First-principles data

Within PBE0-D3(BJ)//ωB97X-D3(BJ), the VH₂ + H channel of gas-phase VH₃ dissociation (remark: not checked against measurements) is found to have a 0 K bond dissociation energy of 2.12 eV. the gas-phase dissociation MeNHNH2 → N2H3 + CH3 (parent molecule: methylhydrazine) was studied in r²SCAN-D4//ωB97X-D3(BJ) (remark: not checked against measurements), where its 0 K bond dissociation energy equals 2.39 eV. Within r²SCAN-D4//ωB97X-D3(BJ), the gas-phase dissociation SiFClI → SiFCl + I (remark: not checked against measurements) is found to have a 0 K bond dissociation energy of 1.63 eV. the SiH₂(OCH₂CF₃) + H channel of gas-phase SiH₃(OCH₂CF₃) dissociation was studied in CCSD(T)//ωB97X-D3(BJ) (remark: not checked against measurements), where its 0 K bond dissociation energy equals 3.95 eV. the gas-phase dissociation Hf(OtBu)2 → Hf(OtBu) + OtBu was studied in PBE0-D3(BJ)//ωB97X-D3(BJ) (remark: not checked against measurements), where its 0 K bond dissociation energy equals 5.14 eV. the gas-phase dissociation SiMe2(SMe) → SiMe(SMe) + CH3 was studied in ωB97M-V//ωB97X-D3(BJ) (remark: not checked against measurements), where its 0 K bond dissociation energy equals 2.05 eV. Within ωB97M-V//ωB97X-D3(BJ), the splitting of CaBr(g) into atomic calcium and atomic bromine (remark: not checked against measurements) is found to have a 0 K bond dissociation energy of 3.36 eV. the gas-phase dissociation MoO2Cl2(py) → MoO2Cl(py) + Cl (py: pyridine) was studied in r²SCAN-D4//ωB97X-D3(BJ) (remark: not checked against measurements), where its 0 K bond dissociation energy equals 3.45 eV. the gas-phase dissociation ZnCl(OtBu) → ZnCl + OtBu was studied in PBE0-D3(BJ)//ωB97X-D3(BJ) (remark: not checked against measurements), where its 0 K bond dissociation energy equals 3.44 eV. the gas-phase dissociation Zr(iPr)(OMe)3 → Zr(iPr)(OMe)2 + OCH3 was studied in r²SCAN-D4//ωB97X-D3(BJ) (remark: not checked against measurements), where its 0 K bond dissociation energy equals 4.79 eV. Within PBE0-D3(BJ)//ωB97X-D3(BJ), the gas-phase dissociation nOctSH → CH2CH2CH2CH2CH2CH2SH + C2H5 (parent molecule: 1-octanethiol) (remark: not checked against measurements) is found to have a 0 K bond dissociation energy of 3.60 eV. the gas-phase dissociation Ge(O)Me → GeO + CH3 was studied in PBE0-D3(BJ)//ωB97X-D3(BJ) (remark: not checked against measurements), where its 0 K bond dissociation energy equals 0.69 eV. Within ωB97M-V//ωB97X-D3(BJ), the gas-phase dissociation AsOI2 → AsOI + I (remark: not checked against measurements) is found to have a 0 K bond dissociation energy of 0.32 eV. Within PBE0-D3(BJ)//ωB97X-D3(BJ), the Fe(OH)₂ + O channel of gas-phase FeO(OH)₂ dissociation (remark: not checked against measurements; the double hybrid and the other functionals disagree) is found to have a 0 K bond dissociation energy of 2.76 eV. Within ωB97M-V//ωB97X-D3(BJ), the FeO + O channel of gas-phase FeO₂ dissociation (remark: not checked against measurements; unsure, as CCSD(T) disagrees; a ground state's spin is unsure) is found to have a 0 K bond dissociation energy of 3.61 eV. the gas-phase dissociation SiMe3(vinyl) → SiMe2(vinyl) + CH3 was studied in PBE0-D3(BJ)//ωB97X-D3(BJ) (remark: not checked against measurements), where its 0 K bond dissociation energy equals 3.69 eV.